{"compound": "CsCoO2", "space_group": "Ima2", "method": "r2SCAN+U", "volume [Å³/atom]": 18.0}
{"compound": "Cs4CuO3", "space_group": "Immm, No. 71", "method": "r2SCAN+rVV10", "largest atomic moment [μB]": 0.59, "magnetisation [T]": 0.00, "lead of parallel spins over the best other order [meV per magnetic atom]": -10}
{"compound": "iron(III) oxide-hydroxide", "space_group": "Pca2_1, No. 29", "observed": "FeO(OH) (goethite (α), Pnma): formation enthalpy -559.3 kJ/mol (298 K)", "method": "r2SCAN+U", "energy of formation [eV/atom]": -1.39}
{"compound": "BaCrSi2O6", "space_group": "I4/mmm, No. 139", "method": "r2SCAN+U", "energy of formation [eV/atom]": -3.00}